Calculated properties

Li₂Sn₅ (P4/mbm, tetragonal) | r²SCAN | heat of formation -0.2 eV per atom
Zn3Ni4Sb2O12 (C2/c) | r²SCAN+U | heat of formation -1.6 eV per atom
La2AgSb (P4/mmm) | r²SCAN+rVV10 | heat of formation -0.8 eV per atom
Zr₃GaCN (P3̄m1, trigonal) | r²SCAN | heat of formation -1.2 eV per atom
RaPm2PdO5 (P4/mbm) | r²SCAN | heat of formation -2.9 eV per atom
CuNiMn₄Se₈ (F4̄3m, cubic) | r²SCAN | heat of formation -0.7 eV per atom
PaTe₂I₂ (C2/m, monoclinic) | r²SCAN+rVV10 | heat of formation -0.9 eV per atom
Sc₂Pd₉Zn (P4/mmm, tetragonal) | r²SCAN | heat of formation -0.7 eV per atom
Ca₆Ag₂Al (Immm, orthorhombic) | r²SCAN | heat of formation -0.2 eV per atom
RbK2In3I6 (C2/m) | r²SCAN+rVV10 | heat of formation -1.1 eV per atom
Y₂Ni₄RuGe₃ (P4̄m2, tetragonal) | r²SCAN | heat of formation -0.6 eV per atom
Ca₆Sn₂NCl (Fm3̄m, cubic) | r²SCAN+rVV10 | heat of formation -1.2 eV per atom
LaRh₃Ga₂ (P6/mmm, hexagonal) | r²SCAN | heat of formation -0.9 eV per atom
MgRu₄Sn₆ (I4̄2m, tetragonal) | r²SCAN | heat of formation -0.1 eV per atom
Pu₂RuAg (P4/mmm, tetragonal) | r²SCAN | heat of formation -0.2 eV per atom
InTiF₅ (Immm, orthorhombic) | r²SCAN+U | heat of formation -3.1 eV per atom